In3Ru [P4_2/mnm], ε_biax = +2% in the (110) plane by PET-OMat-S+D3(BJ) (machine-learned potential) -> volume 22.9 Å³/atom
NbAl8 [I4/mmm] by r²SCAN -> density of states within about 0.2 eV of the Fermi level 0.534 states/eV per atom
ZrVSi2O7 [C2], spins alternating (001) planes by mBEEF -> largest spin moment on one atom 2.669 μB
C2N2O6S2 [C2/c], under 6 GPa pressure by r²SCAN+D3(BJ) (remark: doubtful) -> hole mass (harmonic mean over directions) 4.552 m_e
barium hexafluorostannate [Fm-3m], ε_biax = +1.6% in the (111) plane by evGW@r²SCAN -> computed band gap 11.83 eV
Ag7PrO12 [Im-3] by r²SCAN -> volume 12.1 Å³/atom
CdSnSSe [P2/m], ε_biax = -0.8% in the (001) plane by GGA-PBEsol -> reflectance at 589 nm 41.59 %, refractive index at 589 nm 3.700, refractive index at 193 nm 0.997, extinction coefficient at 193 nm 1.886
RbAsF4 [C2] by OFR2 (remark: doubtful: it includes the strain energy of another functional's geometry) -> energy of formation -2.35 eV/atom